- amorphous InGaZnO4, Zn atom (with a share of the trapped electrons; neighbours O at 2.02, 2.05 and 2.09 Å; nearest metal Ga at 2.38 Å; 1.51 Å from the defect) at an O vacancy (charge 0; the missing O was bonded to 1 In, 1 Ga and 2 Zn; nearest metals Zn at 1.5 Å, Ga at 2.0 Å, Zn at 2.3 Å, In at 2.9 Å and Ga at 3.3 Å): DFT (r2SCAN) (remark: not checked against measurements; a learned potential made the glass; with the core hole its sign may differ) initial-state Zn 1s binding-energy shift (relative to its element's mean in the defect-free film) 0.56 eV, initial-state Zn 1s binding-energy shift (relative to the same atom without the defect) 0.72 eV